Simulation summary

W2S3Se, two-dimensional crystal
functional: HSE06@PBE
calculated Eg^dir: 2.364 eV

Hf2GeSiO8 (I-4), -1.5% biaxial strain in the (110) plane
functional: HSE06@PBE
calculated Eg^dir: 6.545 eV

RuNiBr6, sheet
functional: DFT (PBE)
calculated Eg^dir: 0.326 eV

Bi4Te3SSe2 (Pm, #6), under uniaxial strain of -1% in the [001] direction
functional: revPBE
calculated Eg^dir: 0.606 eV

Sc5BN6 (R32, #155)
functional: WC
calculated Eg^dir: 1.991 eV

Zr3TiO8 (Amm2, #38), at 8 GPa
functional: DFT (r2SCAN)
calculated Eg^dir: 3.331 eV

sodium arsenide (P6_3/mmc, #194)
functional: hybrid DFT (HSE06)
calculated Eg^dir: 0.675 eV

YScAlN3 (P3m1, #156), under uniaxial strain of +1.2% in the [1-100] direction
functional: GW (G0W0@LDA)
calculated Eg^dir: 2.375 eV